compound & symmetry & system & method & remark & result \\
\hline
Pd₂CuSn & #123 & Sn_{Cu}[0] center, relative to the pure elements, supercell of 32 atoms & r2SCAN meta-GGA & doubtful & E_form 0.93 eV \\
Ti₂Nb₅Mo & #139 & - & PET-MAD-S 1.6 (machine-learned potential) & - & atomic volume 17.7 Å³ per atom \\
HfTi2SiO8 & Imm2 & neutral Ti vacancy (site 2 of 2), 48-atom cell & r2SCAN meta-GGA & doubtful: the cell's symmetry or starting geometry may have kept it from a lower structure & average outward relaxation of the first-neighbor shell around the defect 0.249 Å; maximum host-atom displacement 0.445 Å \\
MgPd₆Zn₅ & #65 & Mg_{Zn}[0] center (site 3 of 3), relative to the pure elements, supercell of 36 atoms & SevenNet-l3i5 (machine-learned potential) & - & E_form -0.43 eV \\
In₆NSb₃As₂ & #8 & - & PET-MAD-S 1.6 (machine-learned potential) & - & formation energy per atom -0.13 eV atom⁻¹ \\
Bi₂Sb₄SeTe₈ & #12 & sheet, number of layers: 2 & r2SCAN+D4 & - & calculated Eg (direct) 0.627 eV \\
TaNbP₄ & #1 & - & HISS & - & calculated electronic band gap 0.00 eV \\
GaAl₄NAs₄ & #8 & v_{N}[0] center, supercell of 50 atoms & HISS & - & calculated occupied-unoccupied gap 0.700 eV; net magnetic moment of the simulation cell (spin only) 1 μB; largest on-site spin moment 0.053 μB \\
Ca₃As₂P & #189 & v_{P}[0] center, relative to the pure elements, supercell of 36 atoms & DFT (PBEsol) & - & E_form 1.92 eV \\
ZrBrCl & #11 & sheet, number of layers: 2 & mBEEF & - & directionally averaged hole effective mass (harmonic mean) 0.948 m_0 \\
HfTi₂VSe₈ & #10 & sheet, 1L nanosheet & rVV10 & - & cleaving energy 0.44 J/m^2 \\
ZnInGaSe₃Te & #1 & Te_{Se}[0] center (site 3 of 3), relative to the pure elements, supercell of 35 atoms & DFT (PBEsol) & - & E_form 0.53 eV \\
Fe3AuO & Cmcm & N substituting for O, 1 in 6 & r2SCAN+rVV10 & - & DOS within ~0.4 eV of EF 0.480 states/eV per atom; electron spin polarization in an energy window around EF -54.47 %; net magnetic moment of the simulation cell (spin only) 57.67 μB; largest on-site spin moment 3.232 μB \\
Ti₂VSn & - & (110) film, ca. 12 Å thick, in the ordered crystal's own setting, outermost Sn sites occupied by Pb & r2SCAN meta-GGA & doubtful: the cells may be in different spin or electronic states, so their differences needn't come from the stated change & DOS within ~0.2 eV of EF 0.644 states/eV per atom \\
Fe2PtPdNi2 & P4/mmm & (101) surface, 10.2 Å film & HSE12s & - & calculated electronic band gap 0.00 eV \\
MgInVCl₆ (112̄0) & #149 & thickness t = 12.6 Å & optB88-vdW & doubtful: it includes the strain energy of another functional's geometry & surface energy per unit area 0.33 J/m^2 \\
K2TlGaF6 & R-3 & O substituting for F, 1 in 18 & r2SCAN+D3(BJ) & - & net magnetic moment of the simulation cell (spin only) 1 μB; largest on-site spin moment 0.545 μB \\
zircon-type GdCrO₄ (110) & - & thickness t = 5.1 Å & DFT (PBEsol) & - & surface energy per unit area 0.72 J/m^2 \\
HfCo₅ & #216 & Co_{Hf}[0] center, supercell of 24 atoms & r2SCAN meta-GGA & - & average outward relaxation of the first-neighbor shell around the defect -0.062 Å; maximum host-atom displacement 0.071 Å \\
Ru₅Rh (101̄0) & #155 & thickness t = 6.7 Å & HSE06 hybrid DFT & doubtful: it includes the strain energy of another functional's geometry & surface energy per unit area 3.59 J/m^2 \\
Ta3Al2C & P4132 & Rh substituting for Al, 1 in 8 & DFT-LDA & - & calculated occupied-unoccupied gap 0.000 eV \\
In₅Sn (101̄0) & #155 & thickness t = 4.9 Å & HSEsol & doubtful & DOS within ~0.2 eV of EF 0.336 states/eV per atom \\
Hf₂PbC MAX phase (112̄0) & - & thickness t = 5.0 Å & rev-vdW-DF2 & - & WF 3.67 eV \\
Ti₇Fe₄Co₂ & #12 & - & SevenNet-0 (machine-learned potential) & - & formation energy per atom -0.36 eV atom⁻¹ \\